{"compound": "ordered Ba₀.₈₇₅Ca₀.₁₂₅Pb₂", "space_group": "#6", "method": "DFT (r2SCAN)", "formation energy referenced to the Pnma phases of BaPb₂ and CaPb₂ [meV per atom]": 1.181}
{"compound": "Ba-Al-Sn compound BaAl₂Sn₂", "space_group": "#139", "system": "(100)-oriented surface, 9.3 Å film", "method": "DFT (PBEsol)", "surface formation energy [J/m^2]": 0.60}